Computed values

* Sc3SiN in Cmcm: r²SCAN volume 16.4 Å³ per atom
* spinel Co2MnS4: r²SCAN fastest magnon speed 14 km/s
* As8Te9 in R-3m, electrons in the conduction band: r2SCAN with spin–orbit coupling (remark: The undoped crystal's own electrons and holes change the coefficient by 10 μV/K or more up to 10¹⁹ per cm³ at 300 K, up to 10²⁰ at 600 K and up to 10²⁰ at 900 K, and the second set's often at heavier doping and lower temperature too. Those values hang on the overlap, and on giving electrons and holes the same relaxation time. r2SCAN can close a real gap. HSE06 gives these bands no gap) Seebeck coefficient at 600 K (doping 1e+18 per cm³) -21 μV/K
* MgAu2Zn in P4/mmm, 197Au Mössbauer spectrum: r²SCAN quadrupole splitting (Au) -0.62 mm/s, field gradient Vzz (Au) -5.24 ×10²¹ V/m², field gradient's asymmetry (Au) 0.84
* LaIrCu4 in Cmmm, iridium-193 Mössbauer spectra: r²SCAN quadrupole splitting (Ir) -4.99 mm/s, field gradient Vzz (Ir) -29.0 ×10²¹ V/m², field gradient's asymmetry (Ir) 0.85
* CaPdP2O7 in Imma: r²SCAN hole polaron binding 283 meV
* 2H-tungsten diselenide in P63/mmc, P_Se–Re_W: HSE (remark: at or just beyond a band edge in HSE06) transition level below conduction band (0/-1) -0.05 eV
* Zn2BeO3 in Imm2, interstitial Be, in the growth that favours it most: r2SCAN with HSE06 band edges (remark: further charges may be stable) formation energy with Fermi level in mid gap 0.80 eV